Calculated properties

| crystal | system | method | remark | infrared intensity (per cell, field normal to the surface) [km/mol] |
|---|---|---|---|---|
| α-cristobalite SiO₂(101) surface with 4.9 single silanol groups per nm² | band of the antisymmetric Hf-O stretch of O bonded to C and Hf (one mode per cell) at the reacting site after the step O-Hf(OMe)3* → O-HfH(OMe)2* + H2C=O (earlier: Hf(OMe)4 monomer binds at O-H and loses OMe as MeOH), cell covering 1.6 square nanometres | r2SCAN+rVV10 | not checked against measurements; the product may have lower forms; less sure, as it couples to atoms that were held | 1.0 |
| (110)-oriented silicon with hydrogen surface termination outside the reaction site | band of the scissor of AsH2 bonded to Ge (one mode per cell) at the reacting site after the step AsH3(g) → AsH2* + H* (at two bonded surface atoms (bare Ge and bare Ge)), cell covering 1.3 square nanometres | r2SCAN+rVV10 | not checked against measurements; the product may have lower forms | 0.0 |
| hydroxylated monoclinic HfO₂(1̄11) with terminal and bridging OH densities of 2.3 and 2.3 nm⁻² respectively | band of the wag of CH2 bonded to Al and C (mixed with the rock of CH3 bonded to C; 2 modes per cell) at the reacting site after the step O-H* + AlEt3 → O-AlEt2* + C2H6, cell covering 1.3 square nanometres | DFT (PBEsol) | not checked against measurements; the product may have lower forms | 3.7 |
| β-Si3N4(0001) with 6.0 NH2 and 6.0 NH per nm² | band of the C-C stretch of CH bonded to two C and Ru (the lower in wavenumber of 2 such; one mode per cell) at the reacting site after the step N-H* + RuCp2 → N-Ru(C5H5)* + CpH, 1.5 nm² cell | rev-vdW-DF2 | not checked against measurements; the product may have lower forms | 8.8 |
| a-InGaZnO₄, bare surface | band of the Al-O stretch of O bonded to Al and Ga (mixed with the Ga-O stretch of O bonded to Al and Ga; one mode per cell) at the reacting site after the step AlMe2* → AlMe* + Me* (earlier: AlMe3 monomer dissociates at its bond to Me), cell covering 1.2 square nanometres | rev-vdW-DF2 | not checked against measurements; one small patch, and a learned potential made the glass; the product may have lower forms | 8.9 |